Calculated properties

formula & case & method & binding energy of occupied level 7, counted from the highest, with levels of like energy grouped [eV] & binding energy of occupied level 8, counted from the highest, with levels of like energy grouped [eV] & binding energy of occupied level 9, counted from the highest, with levels of like energy grouped [eV] & binding energy of occupied level 10, counted from the highest, with levels of like energy grouped [eV] & binding energy of occupied level 11, counted from the highest, with levels of like energy grouped [eV] & binding energy of occupied level 12, counted from the highest, with levels of like energy grouped [eV] \\
\hline
gaseous SiF3(Me-amd) & name: (N,N'-dimethylacetamidinato)trifluorosilane & G0W0@ωB97X-D3(BJ)//ωB97X-D3(BJ) & 14.7 & 14.8 & 15.1 & 15.2 & 15.3 & 15.5 \\